First-principles data

[PBE0-D3(BJ)] gas-phase reaction Cr(C2H4)(CO)5 → Cr(C2H4)(CO)4 + CO: initial-state Cr-C bond length for the ligand that is lost = 1.887 angstrom, total Mayer-Wiberg bond order to the leaving ligand = 0.79, relaxed bond stiffness (inverse compliance) of the bond being cleaved = 230 N/m, Bader fragment charge of the leaving ligand before dissociation = -0.22 e, electronic bond dissociation energy without fragment relaxation = 177 kJ mol⁻¹
[PBE0-D3(BJ)] the gas-phase reaction CrO2Et2 → CrO2Et + Et: initial-state Cr-C bond length for the ligand that is lost = 1.961 angstrom, total Mayer-Wiberg bond order to the leaving ligand = 0.81, relaxed bond stiffness (inverse compliance) of the bond being cleaved = 218 N/m, Bader fragment charge of the leaving ligand before dissociation = -0.20 e, electronic bond dissociation energy without fragment relaxation = 247 kJ mol⁻¹